Simulation summary

Task: estimate the r2SCAN+rVV10//rev-vdW-DF2 result for *CH3CH(CH3)O → *CH3CHCH3 + *O on the N/Ti-terminated TiN(100) facet (remark: not checked against measurements).
Answer: reaction energy (each species adsorbed separately) 0.13 eV

Q: What does optB88-vdW//rev-vdW-DF2 give for *SiCl2I → *SiClI + *Cl on the Si/Ti-terminated Ti5Si3(0001) facet (remark: not checked against measurements; the program warned about an electronic state)?
A: The reaction energy (each species adsorbed separately) is -1.47 eV.

Q: What does rev-vdW-DF2//r2SCAN+rVV10 give for the etch step (*Si)2SiF2 + Cl(g) → (*Si)SiClF2 + *Si• (Cl• breaking the Si-Si back bond; once the site has reacted with 1 F2) on mono-F-terminated Si(111), one F per top-layer Si (simulation cell with a 1.15 nm² cross-section parallel to the surface) (remark: not checked against measurements; an adsorbed atom starts beneath the surface; its electronic state is in doubt; without the halogen atom's spin-orbit coupling)?
A: The reaction energy (from the separated reactants to the product) is -2.27 eV.

Q: What does rev-vdW-DF2 give for the surface reaction cod* + O* → cyclo[CH2CH2CHCHCH2CHCHCH]* + OH* on the (111) facet of Pt (cod: 1,5-cyclooctadiene) (remark: not checked against measurements)?
A: The reaction energy (each species adsorbed separately) is -0.30 eV.

Task: estimate the optB88-vdW//rev-vdW-DF2 result for the elementary step RhCl(CO)2* + B* → Rh(CO)2* + BCl* on Rh(100) (remark: this method puts whole depositions too far uphill).
Answer: reaction energy (each species adsorbed separately) 0.15 eV

Task: estimate the optB88-vdW//rev-vdW-DF2 result for CH3OH* → CH3O* + H* on Mo(110) precovered with 1.8 CH2CHCHCH2/nm² (1.12 nm² of surface per periodic cell) (remark: not checked against measurements; the layer has a lower arrangement that the search missed).
Answer: reaction energy (each species adsorbed separately) -1.68 eV

Q: What does rev-vdW-DF2 on r2SCAN+rVV10 geometries give for the reaction La-O + HCl → La-Cl + H-O of one molecule with one La-O bond in amorphous phase of La2Hf2O7 (for cleavage of one typical La–O bond of length 2.55 Å, La center bound to 8 O, departing O bound to 1 Hf and 3 La, angles at O of 101°, 111° and 115° to the bond) (remark: the same calculation in r2SCAN+rVV10 missed its lab check on reaction energies; a learned potential made the glass; other bonds change too; the search is unsure in glasses with a metal; the molecule falls apart with no barrier; the attacked bond doesn't fully break; includes a lasting rearrangement of the glass)?
A: The reaction energy (from the free gas and the empty glass, negative if favourable) is -0.06 eV.

Task: estimate the r2SCAN+rVV10//rev-vdW-DF2 result for cleavage of SiHCl3* into SiHCl2* + Cl* on a CoSi2(111) slab terminated by Si and pre-covered by 6.3 CH2CHCH2 per nm² (1.12 nm² of surface per periodic cell) (remark: not checked against measurements; the surface itself rearranges; the layer rearranges into a higher form than its reference, and a lower one may exist; an adsorbed state may be short-lived; the search may have missed a lower arrangement of the layer).
Answer: reaction energy (each species adsorbed separately) 1.61 eV

Q: What does RPBE//rev-vdW-DF2 give for the reaction iPr-amd* → CH3CH(CH3)NCCH3* + CH3CH(CH3)N* on Al-terminated NiAl(100) (iPr-amd: N,N'-diisopropylacetamidinate) (remark: not checked against measurements)?
A: The reaction energy (each species adsorbed separately) is -0.54 eV.

Task: estimate the rev-vdW-DF2 on r2SCAN+rVV10 geometries result for the reaction Ti-O + CH3OH → Ti-OCH3 + H-O of one molecule with one Ti-O bond in amorphous phase of TiO2 (local geometry of one site selected for a low transition state: Ti–O 2.08 Å, Ti–O–Ti 143°, 5 O nearest neighbours at the attacked Ti, 2 Ti at the leaving O) (remark: the same calculation in r2SCAN+rVV10 missed its lab check on reaction energies; a learned potential made the glass; other bonds change too; the search is unsure in glasses with a metal; the attacked bond doesn't fully break).
Answer: reaction energy (from the free gas and the empty glass, negative if favourable) 0.09 eV

Task: estimate the rev-vdW-DF2//r2SCAN+rVV10 result for the etch step *Ga + *AsH2 + HBr(g) → *Ga-Br + AsH3(g) (HBr turning AsH2 into AsH3, with its Br going to Ga; once the site has reacted with 2 HBr) on clean (110) facet of In0.5Ga0.5As (computational cell spanning 1.46 nm² in the surface plane) (remark: not checked against measurements; the alloy is an ordered stand-in).
Answer: reaction energy (from the separated reactants to the separated products) -0.23 eV and reaction energy (from the separated reactants to the adsorbed products, before desorption) -0.19 eV

Task: estimate the r2SCAN+rVV10//rev-vdW-DF2 result for the reaction CH3NC(CH3)NCH2O* → CH3NC(CH3)NCH2* + O* on Cu(111) (remark: not checked against measurements).
Answer: reaction energy (each species adsorbed separately) 0.62 eV

Task: estimate the optB88-vdW//rev-vdW-DF2 result for the reaction SiH4* + F* → SiH3* + HF* on Si-terminated PtSi(011) (axes b < a < c) precovered with 5.1 F per nm² (1.58 nm² cell) (remark: not checked against measurements; it may split as it lands; the surface itself rearranges).
Answer: reaction energy (each species adsorbed separately) 0.61 eV

Q: What does RPBE//r2SCAN+rVV10 give for the etch step (*Si)GeF3 + *Ge-F → *Si + *Ge + GeF4(g) (GeF4 leaving, with a neighbour's F; once the site has reacted with 2 F2) on (100) surface of Si0.5Ge0.5 in the 2×1 reconstruction with one F at each end of every dimer (at the Ge that starts bonded to F at 1.70, F at 1.76, F at 1.76, F at 2.27 and Si at 2.37 Å, whose 2.37 Å bond breaks, 1.22 nm² cell) (remark: not checked against measurements; may include the relief of strain in an etched pit; one random arrangement of the alloy)?
A: The reaction energy (to the adsorbed products, before desorption) is 0.37 eV.

Task: estimate the rev-vdW-DF2 result for the step SiF3CH3* → CH3* + SiF3* on the (131) surface of C54-TiSi2 (a < b < c) with Si/Ti termination (remark: not checked against measurements).
Answer: reaction energy (each species adsorbed separately) -0.36 eV

Task: estimate the rev-vdW-DF2//r2SCAN+rVV10 result for the reaction Zn(C2H5)2(g) → ZnC2H5* + C2H5* (dissociative adsorption; ZnC2H5 goes to the Ga rest atom and C2H5 to the Ga adatom) at an adatom and the nearest rest atom (bare Ga and bare Ga) on clean GaN(0001)-2×2 with Ga adatoms (1.05 nm² cell) (remark: not checked against measurements; one fragment hasn't reached its own site; other bonds change too).
Answer: reaction energy (from the separated reactants to the product) -1.66 eV